DFT results

We ran DFT-r2SCAN on cubic HfRhSn (F-43m) and found that its per-atom electron population of the occupied Hf(5d) states is 2.7, its normalized first moment of the occupied Hf 5d projected density of states about EF is -2.05 eV, its per-atom electron population of the occupied Rh(4d) states is 8.4, its normalized first moment of the occupied Rh 4d projected density of states about EF is -2.59 eV, its per-atom electron population of the occupied Sn(5s) states is 1.3 and its normalized first moment of the occupied Sn 5s projected density of states about EF is -7.55 eV.
When AcIr3Ge2 (P6/mmm) is calculated with DFT-r2SCAN, the interband contribution to ε2 at 0.5 eV is 34, the interband contribution to ε2 at 0.75 eV is 33, the interband contribution to ε2 at 1 eV is 25, the interband contribution to ε2 at 1.25 eV is 20, the interband contribution to ε2 at 1.5 eV is 25 and the interband contribution to ε2 at 2 eV is 15.
We ran DFT-r2SCAN on Mg4Ni2Ga3 (C2/m) (remark: metallic, and in good metals electrons carry most of the heat) and found that its Pugh's ductility index (B/G) is 1.81, its longitudinal sound velocity is 5.20 km/s, its shear-wave speed cs is 2.93 km/s, its average acoustic velocity is 3.26 km/s, its characteristic Debye temperature Θ is 381 K and its κ_min is 0.95 W/m-K.
When tetragonal Mg3VAu12 (P4/mmm) is calculated with DFT-r2SCAN, the per-atom electron population of the occupied V(3d) states is 3.8, the normalized first moment of the occupied V 3d projected density of states about EF is -1.20 eV, the per-atom electron population of the occupied Au(5d) states is 9.8 and the normalized first moment of the occupied Au 5d projected density of states about EF is -4.79 eV.
We ran DFT-HSE06 on monoclinic C16H6Cu2N16 (P21/c) and found that its calculated smallest direct gap is 3.08 eV.
We ran DFT-r2SCAN on orthorhombic Mg2Co2Ga (Immm) and found that its ρλ figure of merit along the worst transport axis is 33.9 ×10⁻¹⁶ Ω m².
When monoclinic Cu2CdSnTe3S (Cm) is calculated with r2SCAN+rVV10, the copper electric field gradient (Vzz) is -2.00 ×10²¹ V/m², the quadrupole asymmetry parameter for copper is 0.33, the Cu quadrupolar coupling magnitude is 10.7 MHz, the highest-frequency Cu NQR line is 5.43 MHz, the cadmium electric field gradient (Vzz) is -1.40 ×10²¹ V/m² and the quadrupole asymmetry parameter for cadmium is 0.01.
When rhombohedral LiH3F4 (R-3c) is calculated with DFT-r2SCAN, the lithium electric field gradient (Vzz) is -0.031 ×10²¹ V/m², the quadrupole asymmetry parameter for lithium is 0.00, the Li quadrupolar coupling magnitude is 0.030 MHz, the highest-frequency Li NQR line is 0.015 MHz, the hydrogen electric field gradient (Vzz) is 1.94 ×10²¹ V/m² and the quadrupole asymmetry parameter for hydrogen is 0.08.
When monoclinic Ag2CuBr6 (P21/c) is calculated with r2SCAN+U+rVV10, the cell volume per atom is 26.6 Å3/atom.
When trigonal BaNi6B4 (P-3m1) is calculated with DFT-r2SCAN, the average interband contribution to Im(ε) in the 800–2500 nm range is 27.
We ran r2SCAN+rVV10 on tetragonal FrMg4Bi2Sb (P4/mmm) and found that its cell volume per atom is 32.9 Å3/atom.
We ran DFT-r2SCAN on the 119Sn nuclear gamma resonance (NGR) spectrum of tetragonal Sc2Rh5SnGe2 (P4/mbm) and found that its chemical isomer shift of tin relative to SnO2 or CaSnO3 is 1.42 mm/s, its quadrupole splitting (QS) at the Sn site is 0.05 mm/s, its tin electric field gradient (Vzz) is -0.64 ×10²¹ V/m² and its quadrupole asymmetry parameter for tin is 0.00.
When rhombohedral CrGa (R-3m) is calculated with DFT-r2SCAN, the d ln M/d ln V is 1.06 and the bulk modulus B is 88.6 GPa.
When tetragonal ordered Zr0.5Ti0.5Ag2 (P4/mmm) is calculated with DFT-r2SCAN, the lightness in the CIE L*a*b* color space is 78, the a* (CIELAB colour) is -1, the b* is 9 and the CIELAB chroma is 9.
When orthorhombic Ba14SrIr (Imm2) is calculated with DFT-r2SCAN, the avg. Bader vol. (Ba) is 60.6 Å3, the avg. Bader vol. (Sr) is 71.7 Å3 and the avg. Bader vol. (Ir) is 47.5 Å3.
We ran DFT-r2SCAN on monoclinic CaAuInGa (C2/m) and found that its elastic constant C46 is 0.4 GPa.
When BaCo2Al5 (Immm) is calculated with DFT-r2SCAN, the elastic constant C11 is 144 GPa, the elastic constant C12 is 37.3 GPa, the elastic constant C13 is 4.4 GPa, the elastic constant C22 is 162 GPa, the elastic constant C23 is 48.0 GPa and the elastic constant C33 is 89.7 GPa.
We ran DFT-r2SCAN on tetragonal Ba2MgPd4Ga3 (P-4m2) (remark: metallic, and in good metals electrons carry most of the heat) and found that its Pugh's ductility index (B/G) is 3.54, its longitudinal sound velocity is 3.67 km/s, its shear-wave speed cs is 1.66 km/s, its average acoustic velocity is 1.87 km/s, its characteristic Debye temperature Θ is 200 K and its κ_min is 0.50 W/m-K.
When orthorhombic ordered Sr0.5Ca0.5TiO3 (Cmcm) is calculated with DFT-r2SCAN, the splitting of the top two valence bands is 0.03 eV.
We ran DFT-r2SCAN on trigonal Sr6Sn2N (P-3m1) and found that its net spin magnetisation including spin-orbit coupling is 1.00 μB per formula unit.
We ran r2SCAN+rVV10 on monoclinic C16H12Cl4N2 (P21/c) and found that its splitting of the top two valence bands is 0.00 eV.
We ran DFT-r2SCAN on trigonal LiPaNpO6 (P-31c) and found that its lithium electric field gradient (Vzz) is -0.059 ×10²¹ V/m², its quadrupole asymmetry parameter for lithium is 0.00, its Li quadrupolar coupling magnitude is 0.057 MHz, its highest-frequency Li NQR line is 0.028 MHz, its oxygen electric field gradient (Vzz) is 2.87 ×10²¹ V/m² and its quadrupole asymmetry parameter for oxygen is 0.60.
When orthorhombic Ca4Ni3Cu (Pmm2) is calculated with DFT-r2SCAN, the interband contribution to ε2 at 3 eV is 8.8 and the interband contribution to ε2 at 5 eV is 3.1.
We ran DFT-r2SCAN on Mg8Ni4B (Fd-3m) and found that its shear modulus of elasticity is 39.6 GPa, its E-modulus is 101 GPa, its Poisson's coefficient ν is 0.27, its crystallographic density Dx is 3.50 g/cc, its bulk modulus B is 73.8 GPa and its universal elastic anisotropy index is 0.07.